{"compound": "Ta5(NH2)N8", "space_group": "#12", "method": "r2SCAN", "energy given off on taking up solid Cu [eV per Cu atom]": 0.00, "mass that the first step takes up as Cu [%]": 0.0}
{"compound": "Co3Si5P", "space_group": "#164", "method": "r2SCAN", "remark": "the crystal is unstable", "energy given off on taking up solid Cu [eV per Cu atom]": 0.08}
{"compound": "Ta2N3F", "space_group": "#2", "method": "r2SCAN", "energy given off on taking up solid Cu [eV per Cu atom]": 0.00, "mass that the first step takes up as Cu [%]": 0.0}
{"compound": "TaV5C4", "space_group": "#12", "method": "r2SCAN", "remark": "the crystal is unstable", "energy given off on taking up solid Cu [eV per Cu atom]": 0.16}
{"compound": "YCoSi", "space_group": "#62", "method": "r2SCAN", "remark": "the crystal is unstable", "energy given off on taking up solid Cu [eV per Cu atom]": 0.20}